First-principles data

crystal, system, method, remark, Arrhenius parameter Ea of molecular desorption at 250 °C [eV], "log10[k_des,mol (s⁻¹)] at 150 °C", "log10[k_des,mol (s⁻¹)] at 250 °C", "log10[k_des,mol (s⁻¹)] at 350 °C", "log10[k_des,mol (s⁻¹)] at 450 °C"
amorphous SiO2 surface with an OH density of 4.1 nm⁻², "iodoethane adsorbed, surface cell area 1.45 nm²", transition-state theory on optB88-vdW//r²SCAN+rVV10, not checked against measurements; one patch of a glass that a learned potential made; the slab has a lower form, 0.82, 6.5, 8.4, 9.6, 10.5
bare ruthenium(0001), "CF3C2H4SH adsorbed, surface cell area 1.01 nm²", transition-state theory on rev-vdW-DF2//r²SCAN+rVV10, this method missed its lab check on desorption, 1.58, -0.3, 3.3, 5.8, 7.5